Crystal  Space group  Method  Total magnetic moment per atom [μB per atom]
tetragonal Cs₃H₃S₂  P4/n, No. 85  r2SCAN+rVV10  0.00